First-principles data

## AgCuCdSnS$_4$ (No. 82), bands: hse06, direction: fastest, kelvin: 300, field: 47, length: 50
ensemble Monte Carlo (on r²SCAN's valleys corrected by HSE06) results
electron ⟨v⟩ over the first 50 nm travelled at F = 47 kV/cm: 2.19 10⁷ cm/s
Monte Carlo electron mobility along the field: 1300 cm² V⁻¹ s⁻¹